DFT results

## O solute at the Σ9 (114)[1-10] STGB in bcc Mo, areal solute density 1.19 atoms/nm²
r²SCAN results
remark: this method missed its lab check
min. E_seg, E(most stable segregation site) − E(most stable site in bulk Mo): -2.42 eV